* BaMgAgAs2 in I-4m2, no. 119: r2SCAN meta-GGA elastic stiffness C11 98.9 GPa, elastic stiffness C12 24.1 GPa, elastic stiffness C13 40.1 GPa, elastic stiffness C33 52.7 GPa, elastic stiffness C44 22.9 GPa, elastic stiffness C66 22.6 GPa
* Ti4BC2 in Cmcm, no. 63: r2SCAN meta-GGA elastic stiffness C44 136 GPa, elastic stiffness C55 126 GPa, elastic stiffness C66 177 GPa
* LaNi2O4 in C2/c, no. 15: r²SCAN+U elastic stiffness C11 179 GPa, elastic stiffness C12 104 GPa, elastic stiffness C13 112 GPa, elastic stiffness C22 349 GPa, elastic stiffness C23 141 GPa, elastic stiffness C33 199 GPa
* Y2ScAg6 in C2/m, no. 12: r2SCAN meta-GGA (remark: elastically unstable) elastic stiffness C44 -3.2 GPa, elastic stiffness C55 39.4 GPa, elastic stiffness C66 6.1 GPa, elastic stiffness C15 -2.7 GPa, elastic stiffness C25 8.5 GPa, elastic stiffness C35 -1.2 GPa
* YRhTeO6 in P-31c, no. 163: r2SCAN meta-GGA elastic stiffness C11 300 GPa, elastic stiffness C12 148 GPa, elastic stiffness C13 114 GPa, elastic stiffness C33 185 GPa, elastic stiffness C44 85.4 GPa, elastic stiffness C15 14.9 GPa
* InOBr in Pmmn, no. 59: r²SCAN+rVV10 elastic stiffness C11 128 GPa, elastic stiffness C12 44.9 GPa, elastic stiffness C13 14.8 GPa, elastic stiffness C22 118 GPa, elastic stiffness C23 13.8 GPa, elastic stiffness C33 31.0 GPa
* NbMo5 in C2/m, no. 12: r2SCAN meta-GGA elastic stiffness C44 157 GPa, elastic stiffness C55 94.0 GPa, elastic stiffness C66 93.0 GPa, elastic stiffness C15 -0.9 GPa, elastic stiffness C25 0.2 GPa, elastic stiffness C35 -1.0 GPa
* MgZr2C in P63/mmc, no. 194: r2SCAN meta-GGA elastic stiffness C11 204 GPa, elastic stiffness C12 75.4 GPa, elastic stiffness C13 31.1 GPa, elastic stiffness C33 161 GPa, elastic stiffness C44 2.4 GPa
* TcSO6F in P21/c, no. 14: r²SCAN+rVV10 elastic stiffness C44 22.0 GPa, elastic stiffness C55 11.8 GPa, elastic stiffness C66 14.1 GPa, elastic stiffness C15 -1.5 GPa, elastic stiffness C25 0.1 GPa, elastic stiffness C35 -3.1 GPa
* La4GeAs2S in P2/m, no. 10: r²SCAN+rVV10 elastic stiffness C11 124 GPa, elastic stiffness C12 37.6 GPa, elastic stiffness C13 48.7 GPa, elastic stiffness C22 119 GPa, elastic stiffness C23 51.6 GPa, elastic stiffness C33 110 GPa
* ZnScInS3 in Cmcm, no. 63: r2SCAN meta-GGA elastic stiffness C44 2.3 GPa, elastic stiffness C55 34.2 GPa, elastic stiffness C66 13.2 GPa
* La3Mo2O10 in P1, no. 1: r²SCAN+U elastic stiffness C44 41.1 GPa, elastic stiffness C55 50.8 GPa, elastic stiffness C66 54.9 GPa, elastic stiffness C14 3.4 GPa, elastic stiffness C15 -5.4 GPa, elastic stiffness C16 -9.2 GPa
* Na2Cr2O7 in P-1, no. 2: r2SCAN meta-GGA elastic stiffness C11 51.3 GPa, elastic stiffness C12 14.1 GPa, elastic stiffness C13 13.5 GPa, elastic stiffness C22 55.7 GPa, elastic stiffness C23 13.4 GPa, elastic stiffness C33 40.4 GPa
* C11H10F2O2 in P-1: r²SCAN+rVV10 elastic stiffness C45 -0.3 GPa, elastic stiffness C46 0.8 GPa, elastic stiffness C56 -4.3 GPa
* CaMg2Cl6·12H2O in R-3, no. 148: r²SCAN+rVV10 elastic stiffness C15 -2.3 GPa
* SrGa2Te2Se2 in Cccm: r²SCAN+rVV10 elastic stiffness C44 9.1 GPa, elastic stiffness C55 22.3 GPa, elastic stiffness C66 20.6 GPa